Simulation summary

ScNiGe [Pnma], r2SCAN-optimized geometry with lattice parameters b < a < c
functional: HSE06 + Boltzmann transport with a constant mean free path
remark: the same calculation in r2SCAN missed its lab check; so anisotropic that a polycrystal's value can lie far from the mean
effective carrier density derived from the magnitude of the averaged Hall coefficient at 295 K: 2.33 ×10²² cm⁻³
295 K Hall mobility per nm of MFP: 1.62 cm2/V·s

Ti<sub>2</sub>TlC MAX phase, r2SCAN-relaxed structure
functional: LAK + Boltzmann transport with a constant mean free path
remark: the same calculation in r2SCAN missed its lab check; so anisotropic that a polycrystal's value can lie far from the mean
effective carrier density derived from the magnitude of the averaged Hall coefficient at 295 K: 1.91 ×10²² cm⁻³
295 K Hall mobility per nm of MFP: 1.59 cm2/V·s

WGe<sub>2</sub> [Pnma], r2SCAN-optimized geometry with lattice parameters b < a < c
functional: HSE06 + Boltzmann transport with a constant mean free path
remark: the same calculation in r2SCAN missed its lab check
effective carrier density derived from the magnitude of the averaged Hall coefficient at 295 K: 0.599 ×10²² cm⁻³
295 K Hall mobility per nm of MFP: 1.08 cm2/V·s

YPdZn [Pnma], r2SCAN-optimized geometry with lattice parameters b < a < c
functional: r2SCAN + Boltzmann transport with a constant mean free path
remark: this method missed its lab check; so anisotropic that a polycrystal's value can lie far from the mean
effective carrier density derived from the magnitude of the averaged Hall coefficient at 295 K: 2.99 ×10²² cm⁻³
295 K Hall mobility per nm of MFP: 1.30 cm2/V·s

ReGe<sub>2</sub> [C2/m], r2SCAN-relaxed structure, b < c < a
functional: r2SCAN + Boltzmann transport with a constant mean free path
remark: this method missed its lab check; the bands' parts of the mean Hall coefficient nearly cancel, so unequal scattering could change even its sign; so anisotropic that a polycrystal's value can lie far from the mean
effective carrier density derived from the magnitude of the averaged Hall coefficient at 295 K: 2.01 ×10²² cm⁻³
295 K Hall mobility per nm of MFP: 0.836 cm2/V·s

LaPtIn [P-62m], r2SCAN structure
functional: r2SCAN + spin-orbit coupling + Boltzmann transport with a constant mean free path
remark: the same calculation in r2SCAN missed its lab check
effective carrier density derived from the magnitude of the averaged Hall coefficient at 295 K: 1.74 ×10²² cm⁻³
295 K Hall mobility per nm of MFP: 1.67 cm2/V·s

Y2CdGe2 [P4/mbm], r2SCAN structure
functional: r2SCAN + Boltzmann transport with a constant mean free path
remark: this method missed its lab check
effective carrier density derived from the magnitude of the averaged Hall coefficient at 295 K: 1.19 ×10²² cm⁻³
295 K Hall mobility per nm of MFP: 1.70 cm2/V·s

SrPdGe<sub>3</sub> [I4mm], r2SCAN-relaxed structure
functional: LAK + Boltzmann transport with a constant mean free path
remark: the same calculation in r2SCAN missed its lab check
effective carrier density derived from the magnitude of the averaged Hall coefficient at 295 K: 18.8 ×10²² cm⁻³
295 K Hall mobility per nm of MFP: 0.217 cm2/V·s

LuRuB2 [Pnma], r2SCAN structure, axes b < a < c
functional: LAK + Boltzmann transport with a constant mean free path
remark: the same calculation in r2SCAN missed its lab check
effective carrier density derived from the magnitude of the averaged Hall coefficient at 295 K: 1.39 ×10²² cm⁻³
295 K Hall mobility per nm of MFP: 2.02 cm2/V·s

YRuB<sub>2</sub> [Pnma], r2SCAN-optimized geometry with lattice parameters b < a < c
functional: PBEsol + Boltzmann transport with a constant mean free path
remark: the same calculation in r2SCAN missed its lab check
effective carrier density derived from the magnitude of the averaged Hall coefficient at 295 K: 1.84 ×10²² cm⁻³
295 K Hall mobility per nm of MFP: 1.66 cm2/V·s

La<sub>3</sub>Tl<sub>5</sub> [Cmcm], r2SCAN-optimized geometry with lattice parameters b < a < c
functional: r2SCAN + Boltzmann transport with a constant mean free path
remark: this method missed its lab check; the bands' parts of the mean Hall coefficient nearly cancel, so unequal scattering could change even its sign
effective carrier density derived from the magnitude of the averaged Hall coefficient at 295 K: 1.97 ×10²² cm⁻³
295 K Hall mobility per nm of MFP: 0.981 cm2/V·s

Ni<sub>3</sub>B [Pnma], geometry optimized at the r²SCAN level, axis convention c < a < b
functional: LAK + Boltzmann transport with a constant mean free path
remark: the same calculation in r2SCAN missed its lab check
effective carrier density derived from the magnitude of the averaged Hall coefficient at 295 K: 8.83 ×10²² cm⁻³
295 K Hall mobility per nm of MFP: 0.667 cm2/V·s

Cu2HgSnTe4 [I-42m], r2SCAN structure
functional: r2SCAN + Boltzmann transport with a constant mean free path
remark: this method missed its lab check; without dispersion, so weakly bound layers or chains may lie too far apart; its Fermi surface is small, so slight doping could change this greatly; it has a gap, or nearly one, in some functional, so may be no metal
effective carrier density derived from the magnitude of the averaged Hall coefficient at 295 K: 0.0113 ×10²² cm⁻³
295 K Hall mobility per nm of MFP: 6.08 cm2/V·s

Y<sub>3</sub>Ni<sub>6</sub>Ga<sub>2</sub> [Im-3m], r2SCAN-relaxed structure
functional: r2SCAN + Boltzmann transport with a constant mean free path
remark: this method missed its lab check; the bands' parts of the mean Hall coefficient nearly cancel, so unequal scattering could change even its sign
effective carrier density derived from the magnitude of the averaged Hall coefficient at 295 K: 34.7 ×10²² cm⁻³
295 K Hall mobility per nm of MFP: 0.0716 cm2/V·s

Li<sub>4</sub>La<sub>3</sub>Ge<sub>4</sub> [Immm], r2SCAN-relaxed structure, a < b < c
functional: LAK + Boltzmann transport with a constant mean free path
remark: the same calculation in r2SCAN missed its lab check; so anisotropic that a polycrystal's value can lie far from the mean
effective carrier density derived from the magnitude of the averaged Hall coefficient at 295 K: 0.941 ×10²² cm⁻³
295 K Hall mobility per nm of MFP: 1.84 cm2/V·s

KHg [P-1], r2SCAN structure, axes a < b < c
functional: r2SCAN + Boltzmann transport with a constant mean free path
remark: this method missed its lab check; the bands' parts of the mean Hall coefficient nearly cancel, so unequal scattering could change even its sign; so anisotropic that a polycrystal's value can lie far from the mean
effective carrier density derived from the magnitude of the averaged Hall coefficient at 295 K: 2.30 ×10²² cm⁻³
295 K Hall mobility per nm of MFP: 0.669 cm2/V·s

D022 Al<sub>3</sub>Hf, r2SCAN-relaxed structure
functional: LAK + Boltzmann transport with a constant mean free path
remark: the same calculation in r2SCAN missed its lab check
effective carrier density derived from the magnitude of the averaged Hall coefficient at 295 K: 2.63 ×10²² cm⁻³
295 K Hall mobility per nm of MFP: 1.56 cm2/V·s

TlBi<sub>2</sub> [P6/mmm], r2SCAN-relaxed structure
functional: LAK + Boltzmann transport with a constant mean free path
remark: the same calculation in r2SCAN missed its lab check; without dispersion, so weakly bound layers or chains may lie too far apart; the lattice has imaginary phonons at 295 K in one or more functionals
effective carrier density derived from the magnitude of the averaged Hall coefficient at 295 K: 2.83 ×10²² cm⁻³
295 K Hall mobility per nm of MFP: 2.08 cm2/V·s

Ca2Cu6P5 [I4/mmm], r2SCAN structure
functional: r2SCAN + Boltzmann transport with a constant mean free path
remark: this method missed its lab check
effective carrier density derived from the magnitude of the averaged Hall coefficient at 295 K: 0.741 ×10²² cm⁻³
295 K Hall mobility per nm of MFP: 2.72 cm2/V·s

ZrPd [Cmcm], r2SCAN structure, axes a < c < b
functional: r2SCAN + spin-orbit coupling + Boltzmann transport with a constant mean free path
remark: the same calculation in r2SCAN missed its lab check; the lattice has imaginary phonons at 295 K in one or more functionals
effective carrier density derived from the magnitude of the averaged Hall coefficient at 295 K: 2.91 ×10²² cm⁻³
295 K Hall mobility per nm of MFP: 1.20 cm2/V·s

Rh2Si [Pnma], r2SCAN structure, axes b < a < c
functional: PBEsol + Boltzmann transport with a constant mean free path
remark: the same calculation in r2SCAN missed its lab check
effective carrier density derived from the magnitude of the averaged Hall coefficient at 295 K: 3.52 ×10²² cm⁻³
295 K Hall mobility per nm of MFP: 1.30 cm2/V·s

Pt<sub>5</sub>Al<sub>3</sub> [Pbam], geometry optimized at the r²SCAN level, axis convention c < a < b
functional: HSE06 + Boltzmann transport with a constant mean free path
remark: the same calculation in r2SCAN missed its lab check
effective carrier density derived from the magnitude of the averaged Hall coefficient at 295 K: 1.09 ×10²² cm⁻³
295 K Hall mobility per nm of MFP: 2.93 cm2/V·s

Zr<sub>5</sub>Ni<sub>4</sub>Al [P4/m], r2SCAN-relaxed structure
functional: r2SCAN + Boltzmann transport with a constant mean free path
remark: this method missed its lab check
effective carrier density derived from the magnitude of the averaged Hall coefficient at 295 K: 1.51 ×10²² cm⁻³
295 K Hall mobility per nm of MFP: 2.04 cm2/V·s

tetragonal BaNi<sub>2</sub>P<sub>4</sub>, r2SCAN-relaxed structure
functional: PBEsol + Boltzmann transport with a constant mean free path
remark: the same calculation in r2SCAN missed its lab check
effective carrier density derived from the magnitude of the averaged Hall coefficient at 295 K: 1.55 ×10²² cm⁻³
295 K Hall mobility per nm of MFP: 2.19 cm2/V·s

YTe<sub>3</sub> [Cmcm], crystal structure from r2SCAN, cell edges a, c, b in order of increasing length
functional: HSE06 + Boltzmann transport with a constant mean free path
remark: the same calculation in r2SCAN missed its lab check; without dispersion, so weakly bound layers or chains may lie too far apart; so anisotropic that a polycrystal's value can lie far from the mean; numerically unsure, as it hardly conducts in one direction
effective carrier density derived from the magnitude of the averaged Hall coefficient at 295 K: 1.88 ×10²² cm⁻³

SrHg<sub>2</sub>In<sub>2</sub> [I4/mmm], r2SCAN-relaxed structure
functional: r2SCAN + Boltzmann transport with a constant mean free path
remark: this method missed its lab check
effective carrier density derived from the magnitude of the averaged Hall coefficient at 295 K: 3.22 ×10²² cm⁻³
295 K Hall mobility per nm of MFP: 1.32 cm2/V·s

RbAu5 [P6/mmm], r2SCAN structure
functional: HSE06 + Boltzmann transport with a constant mean free path
remark: the same calculation in r2SCAN missed its lab check
effective carrier density derived from the magnitude of the averaged Hall coefficient at 295 K: 3.16 ×10²² cm⁻³
295 K Hall mobility per nm of MFP: 1.04 cm2/V·s

Y<sub>4</sub>Rh<sub>9</sub>Si<sub>5</sub> [R-3m], r2SCAN-relaxed structure
functional: r2SCAN + spin-orbit coupling + Boltzmann transport with a constant mean free path
remark: the same calculation in r2SCAN missed its lab check; so anisotropic that a polycrystal's value can lie far from the mean
effective carrier density derived from the magnitude of the averaged Hall coefficient at 295 K: 1.24 ×10²² cm⁻³
295 K Hall mobility per nm of MFP: 2.47 cm2/V·s

Sr<sub>4</sub>In<sub>2</sub>N [I4<sub>1</sub>/amd], r2SCAN-relaxed structure
functional: r2SCAN + Boltzmann transport with a constant mean free path
remark: this method missed its lab check; so anisotropic that a polycrystal's value can lie far from the mean
effective carrier density derived from the magnitude of the averaged Hall coefficient at 295 K: 0.374 ×10²² cm⁻³
295 K Hall mobility per nm of MFP: 4.09 cm2/V·s

LaIr5 [P6/mmm], r2SCAN structure
functional: PBEsol + Boltzmann transport with a constant mean free path
remark: the same calculation in r2SCAN missed its lab check
effective carrier density derived from the magnitude of the averaged Hall coefficient at 295 K: 4.07 ×10²² cm⁻³
295 K Hall mobility per nm of MFP: 2.00 cm2/V·s

Chevrel-phase TlMo<sub>6</sub>Se<sub>8</sub>, r2SCAN-relaxed structure
functional: LAK + Boltzmann transport with a constant mean free path
remark: the same calculation in r2SCAN missed its lab check
effective carrier density derived from the magnitude of the averaged Hall coefficient at 295 K: 0.983 ×10²² cm⁻³
295 K Hall mobility per nm of MFP: 1.25 cm2/V·s

half-Heusler LiInSn [F-43m], r2SCAN structure
functional: PBEsol + Boltzmann transport with a constant mean free path
remark: the same calculation in r2SCAN missed its lab check
effective carrier density derived from the magnitude of the averaged Hall coefficient at 295 K: 0.448 ×10²² cm⁻³
295 K Hall mobility per nm of MFP: 1.70 cm2/V·s